First-principles data

compound; system; functional; remark; d_F–H of the adsorbed species [Å]
HF* on RuAl(100) (Al-terminated) with 14.9 F per nm² pre-adsorbed; surface cell area 1.07 nm²; rev-vdW-DF2; the surface itself rearranges; 0.94
HF adsorbed on Si-terminated TaSi2(10-12) precovered with 15.7 F per nm²; 1.53 nm² cell; rev-vdW-DF2; "the surface itself rearranges; the layer rearranges into a lower form than its reference; the layer has a lower arrangement that the search missed; the search may have missed a lower arrangement of the layer; may include a further rebuilding of the surface"; 0.94